Calculated properties

Task: estimate the ωB97M-V/SMD//B3LYP-D4 result for the second transition state in the aqueous cleavage of the Si-H bond of Si(GeH3)(OH)2-H (a cluster model of SiGe) by F⁻ (3 further explicit waters, etchant at 1 mol/L, associative path; at this point: Si-H breaks).
Answer: bond order (Wiberg) of the Si–H linkage to the departing fragment 0.11, q<sub>IAO</sub>(central Si) 1.58 e and IAO-derived partial atomic charge on the H being displaced -0.48 e

Q: What does ωB97M-V/SMD//B3LYP-D4 give for the intermediate in the aqueous cleavage of the Si-H bond of SiH(SiH3)2-H (a cluster model of silicon) by HF2⁻ (6 further explicit waters, etchant at 1 mol/L, associative path; at this point: adduct)?
A: The bond order (Wiberg) of the Si–H linkage to the departing fragment is 0.88, the q<sub>IAO</sub>(central Si) is 0.53 e, the IAO-derived partial atomic charge on the H being displaced is -0.19 e and the bond order (Wiberg) of the new Si–F linkage is 0.29.